{"compound": "silanol-terminated SiO2 (α-cristobalite, (101) face) with 4.9 single ≡Si–OH sites per nm²", "system": "O atom (in C2H6AlO3; bonded to 2 O) of the adsorbed product of the step O-AlMe2* + O3 → O-AlMe(CH2-OOOH)* (earlier: AlMe3 monomer binds at O-H and loses Me as CH4), surface coverage 0.61 nm⁻²", "method": "r2SCAN ΔSCF on r2SCAN+rVV10 geometries", "remark": "its lab check passed, but had no case like this; the product may have lower forms", "O 1s core-level shift excluding final-state screening, relative to the same line of the substrate [eV]": 2.68}